HSE run on trigonal Al2AsSb (P3m1) finished: calculated band-gap energy = 0.97 eV
r²SCAN run on cubic MgVO3 (Pm-3m) finished: DOS near EF (about ±0.2 eV) = 0.310 states/eV per atom
PET-OMAD-S (machine-learned potential) run on cubic IrSi2 (Fm-3m), -2.4% uniaxial strain along [001] finished: average volume per atom = 15.2 Å3/atom
PET-OMAD-S (machine-learned potential) run on orthorhombic Zn2SSe (Ima2) finished: ΔE vs. R3m order = -1.295 meV per atom
PBE+D3(BJ) run on trigonal HfSnSe4 (P-3m1) (remark: doubtful: the gap is so narrow that the bands may be inverted) finished: electron effective mass = 0.36 m_e
r²SCAN run on monoclinic Mo2SbS2 (P21/m), -3% biaxial strain in the (001) plane finished: DOS near EF (about ±0.2 eV) = 0.314 states/eV per atom
PET-OMAD-S (machine-learned potential) run on orthorhombic TiWAl4 (Amm2) finished: bulk modulus = 123 GPa
rigid-ion Morse (force field) run on orthorhombic Mg3Ti2O7 (Cmc21), +1.2% biaxial strain in the (001) plane finished: average volume per atom = 10.4 Å3/atom